Computed values

DFT-HSE06 predicts that a pair made of silicon-site zirconium and interstitial potassium in quartz (SiO2) [P3221, #154] has a binding energy (positive if they attract) (Zr_Si(0) + K_i(+1) → Zr_Si–K_i(+1)) of 0.21 eV.

PBE0 predicts that a pair made of hafnium-site indium and oxygen-site nitrogen in monoclinic HfO2 has a binding energy (positive if they attract) (In_Hf(0) + N_O(+4) → In_Hf–N_O(+4)) of 1.79 eV, a binding energy (positive if they attract) (In_Hf(-1) + N_O(+4) → In_Hf–N_O(+3)) of 1.63 eV, a binding energy (positive if they attract) (In_Hf(-1) + N_O(+2) → In_Hf–N_O(+1)) of 0.95 eV and a binding energy (positive if they attract) (In_Hf(-1) + N_O(-1) → In_Hf–N_O(-2)) of -0.21 eV.

DFT-r2SCAN predicts that a pair made of gallium-site lithium and interstitial beryllium in α-GaN (remark: Li_Ga–Be_i(0) can rearrange into a lower defect; Li_Ga–Be_i(0) is lower with its parts further apart; Li_Ga–Be_i can rearrange into a lower defect) has a binding energy (positive if they attract) (Li_Ga(-2) + Be_i(+2) → Li_Ga–Be_i(0)) of 3.65 eV.

PBE0 predicts that a pair made of hafnium-site gallium and hafnium-site titanium in HfZrO4 [Pc, #7] (atomically ordered alloy) (remark: the host may rearrange around Ga_Hf–Ti_Hf(+2); the host may rearrange around Ga_Hf(+1)) has a binding energy (positive if they attract) (Ga_Hf(+1) + Ti_Hf(+1) → Ga_Hf–Ti_Hf(+2)) of 0.24 eV.

DFT-r2SCAN predicts that In on Ga's site next to S on O's site in beta-Ga2O3 [C2/m] has a binding energy (positive if they attract) (In_Ga(0) + S_O(+2) → In_Ga–S_O(+2)) of -0.03 eV and a binding energy (positive if they attract) (In_Ga(0) + S_O(0) → In_Ga–S_O(0)) of -0.12 eV.

DFT-r2SCAN predicts that F on O's site next to Y on Hf's site in HfSiO4 [I41/amd] has a binding energy (positive if they attract) (F_O(+1) + Y_Hf(-1) → F_O–Y_Hf(0)) of 0.62 eV.

DFT-HSE06 gives Ca on Al's site next to a vacancy of Al in α-Al2O3 [R-3c] (remark: Ca_Al–v_Al(-1) can rearrange into a lower defect; Ca_Al–v_Al can rearrange into a lower defect; v_Al can rearrange into a lower defect) a binding energy (positive if they attract) (Ca_Al(-1) + v_Al(0) → Ca_Al–v_Al(-1)) of 1.00 eV.

DFT-HSE06 predicts that a pair made of zirconium-site magnesium and zirconium-site yttrium in monoclinic ZrO2 has a binding energy (positive if they attract) (Fermi level at mid-gap) of -0.25 eV, a binding energy (positive if they attract) (Fermi level at the conduction band's bottom) of -0.25 eV and a binding energy (positive if they attract) (between neutral defects) of 0.82 eV.

DFT-HSE06 predicts that a pair made of aluminum-site zirconium and aluminum-site zirconium in 2H-AlN has a binding energy (positive if they attract) (Fermi level at the valence band's top) of -0.55 eV, a binding energy (positive if they attract) (Fermi level at mid-gap) of -0.55 eV, a binding energy (positive if they attract) (Fermi level at the conduction band's bottom) of 1.34 eV and a binding energy (positive if they attract) (between neutral defects) of 1.12 eV.

DFT-HSE06 predicts that a pair made of a sulfur substitutional and interstitial chlorine in diamond cubic Si [Fd-3m, #227] has a binding energy (positive if they attract) (Fermi level at the valence band's top) of 0.57 eV, a binding energy (positive if they attract) (Fermi level at mid-gap) of 1.68 eV, a binding energy (positive if they attract) (Fermi level at the conduction band's bottom) of 2.10 eV and a binding energy (positive if they attract) (between neutral defects) of 2.10 eV.

DFT-HSE06 predicts that a vacancy of Si next to interstitial F in zinc-blende SiGe [F-43m] (an ordered alloy) (remark: v_Si–F_i(0) can rearrange into a lower defect; F_i can rearrange into a lower defect) has a binding energy (positive if they attract) (Fermi level at mid-gap) of 1.35 eV and a binding energy (positive if they attract) (between neutral defects) of 2.08 eV.

PBE0 predicts that interstitial H next to interstitial H in bixbyite In2O3 [Ia-3] has a binding energy (positive if they attract) (H_i(+1) + H_i(+1) → H_i–H_i(+2)) of -0.29 eV.